formula	space group	theory	remark	energy relative to the composition-weighted average of ZnGeSn2O6 and ZnGeHf2O6 in their R3 forms [meV/atom]
ZnGeHfSnO6	R3	r2SCAN0	doubtful: it includes the strain energy of another functional's geometry	1.296